DFT results

Q: What does PBEsol give for the hafnium gallium sulfide HfGaS (P4/nmm)?
A: The DOS near EF (about ±0.2 eV) is 0.374 states/eV per atom, the ħω_p (directional average) is 4.830 eV, the intraband plasma frequency ωp (E ∥ ab) is 5.786 eV, the ħω_p,c is 1.742 eV, the ⟨ρλ⟩ (orientational average) is 15.61 10⁻¹⁶ Ω m² and the basal-plane resistivity scaling figure of merit (ρ0λ) is 11.54 10⁻¹⁶ Ω m².

Task: estimate the HLE16 result for K2NbO3F (I4mm).
Answer: theoretical Eg (direct) 2.538 eV

Q: What does MS-B86bl give for the barium iridium zinc oxide Ba2IrZnO6 (Fm-3m) (remark: not the ground state)?
A: The largest local spin magnetic moment μ_spin is 1.489 μ_B.

Q: What does BLYP give for Sr2H3Br (P-3m1) (in the unit cell of Ba2H3Br)?
A: The theoretical bandgap is 2.10 eV.